Y2IrGa in P4/mmm / r2SCAN / mean atomic volume: 21.2 Å³ per atom
Na3Ca3AlP4 (sodium calcium aluminum phosphide) in P63mc / r2SCAN / bulk/shear modulus ratio: 1.70 / v_l: 6.02 km/s / shear wave velocity: 3.46 km/s / Debye velocity: 3.84 km/s / Debye temperature T_D: 401 K / minimum phonon thermal conductivity: 0.88 W/(m K)
CuAgAuZn intermetallic in F-43m / r2SCAN / density of states at the Fermi level with spin-orbit coupling: 0.27 per eV per atom
NiCo3Se4 (nickel cobalt selenide) in P-43m / r2SCAN / partial DOS of Ni 3d states at E_F per eV and Ni atom: 0.50 / partial DOS of Co 3d states at E_F per eV and Co atom: 0.45 / partial DOS of Se 4p states at E_F per eV and Se atom: 0.17
Ag3Mn(IO3)6 in P-1 / r2SCAN / effective mass of electrons: 3.50 m_0
Rb2Mg2InBr7 (rubidium magnesium indium bromide) in I4/mmm / r²SCAN+rVV10 / formation energy per atom: -1.62 eV/atom
YScAs2 (yttrium scandium arsenide) in R-3m / r2SCAN / optical reflectivity R at 450 nm: 38 % / optical reflectivity R at 550 nm: 39 % / optical reflectivity R at 633 nm: 40 % / optical reflectivity R at 650 nm: 40 %
MnPd2Pt9 intermetallic in P4/mmm / r2SCAN / mean atomic volume: 15.1 Å³ per atom
Y2MgAu3Al4 intermetallic in P-4m2 / r2SCAN / elastic constant C11: 137 GPa / elastic constant C12: 69.5 GPa / elastic constant C13: 84.6 GPa / elastic constant C33: 135 GPa / elastic constant C44: 48.1 GPa / elastic constant C66: 46.5 GPa
Tl-2234 in I4/mmm / r2SCAN / mean atomic volume: 13.7 Å³ per atom
Y3Ir2Ga9 intermetallic in Immm / r2SCAN / ⟨q_Bader⟩(Y): 1.63 e / ⟨q_Bader⟩(Ir): -1.35 e / ⟨q_Bader⟩(Ga): -0.24 e
InSbSe in Cm / r²SCAN+rVV10 / elastic constant C46: 8.5 GPa